DFT results

PBE+D3(BJ) gives BaSnF4 (P4/nmm) a wavenumber of the lowest-lying optical phonon at the Brillouin zone centre (negative if imaginary) of 35.66 cm-1, an orientationally averaged electronic relative permittivity εr,∞ of 3.163, a n_avg (long-wavelength limit, mean over directions) of 1.778 and a birefringence (ne − no) of -0.108. DFT (PBEsol) predicts that MgAu₂SiS₄ (I4̄2m) (external pressure of 4 GPa) has a harmonic mean of the directional hole effective masses of 0.323 mₑ. DFT-LDA gives Ga₃InSeS₃ (P3m1) (+1.6% (0001) biaxial strain, out-of-plane dimension fixed) an elastic strain energy of 4.530 meV atom⁻¹ and an average in-plane stress (tensile positive) of 2.006 GPa. DFT (PBEsol) gives Ga₂InSb₃ (Imm2) ((001) plane strained biaxially by -1%) a longest Sb bond length in the first coordination shell of 2.810 Å and an ε⊥ (normal to the (001) plane) of 0.966 %. r2SCAN+D3(BJ) predicts that ReWS₄ (Cm) ((100) plane strained biaxially by +3%) (remark: doubtful: the average over energy may be far from the value at the Fermi level itself, and can even change the other way) has a mean density of states in a window of roughly ±0.2 eV centred on EF of 0.421 states/eV per atom. GW (G0W0 from PBE) gives Na₂Se (P6₃/mmc) (external pressure of 0.5 GPa) a computed energy gap of 2.36 eV. DFT (PBE) gives Al₈Cd₂PtNi (P2/m) ((001) plane strained biaxially by -0.75%) a computed energy gap of 0.00 eV. mBJ gives Bi₂LiNaO₆ (R3) (remark: doubtful) a harmonic mean of the directional hole effective masses of 3.089 mₑ.